## polar Pca2_1 ZrO2(001) slab between the Ta faces of two TaC(111) electrodes shorted together, 8 cation monolayers, rocksalt TaC epitaxially strained to the ferroelectric, atomically sharp interfaces, monodomain, P referenced to the Fm-3m fluorite phase
RPBE on r²SCAN+rVV10 geometries results
remark: the same calculation in HSE06 missed its lab check
electron barrier (interface that the polarization points away from): 0.79 eV
electron barrier (interface that the polarization points toward): 1.35 eV
hole barrier (interface that the polarization points away from): 3.17 eV
hole barrier (interface that the polarization points toward): 2.61 eV

## shorted MIM structure with iridium-terminated IrAl(001) plates and a (001)-oriented P4mm BaTiO3 insulator, 16 cation planes thick, ending in TiO2 below and BaO above, CsCl-type IrAl strained to fit the film, abrupt single-domain model, polarized toward the top interface
HSE06 band edges on the r²SCAN+rVV10 line-up results
remark: this method missed its lab check; the electrode is strained by up to 6.2%
electron barrier (interface that the polarization points away from): 0.77 eV
electron barrier (interface that the polarization points toward): 1.14 eV
hole barrier (interface that the polarization points away from): 2.56 eV
hole barrier (interface that the polarization points toward): 2.20 eV

## (0001)-oriented wurtzite AlN between shorted (110)-oriented iridium electrodes, tFE = 8 cation layers, Ir (FCC) strained to match the FE, single domain, abrupt metal/FE interfaces
TASK on r²SCAN+rVV10 geometries results
remark: the same calculation in HSE06 missed its lab check
electron barrier (interface that the polarization points away from): 4.22 eV
electron barrier (interface that the polarization points toward): 3.65 eV
hole barrier (interface that the polarization points away from): 1.77 eV
hole barrier (interface that the polarization points toward): 2.35 eV

## short-circuited SrRuO3/BaTiO3/SrRuO3 (001) capacitor with a tetragonal P4mm film and SrO-terminated electrodes, 17 cation planes with TiO2 outermost, ε_biaxial = -3%, SrRuO3 (Pm-3m perovskite) strained to the film's in-plane cell, sharp-interface monodomain model
HSE06 band edges on the r²SCAN+rVV10 line-up results
remark: this method missed its lab check; sensitive to spin; carriers spilled into the film in r2SCAN+rVV10, so barriers and fields reflect a pinned band edge, not the interface
electron barrier (interface that the polarization points away from): 1.85 eV
electron barrier (interface that the polarization points toward): 0.39 eV
hole barrier (interface that the polarization points away from): 1.57 eV
hole barrier (interface that the polarization points toward): 3.04 eV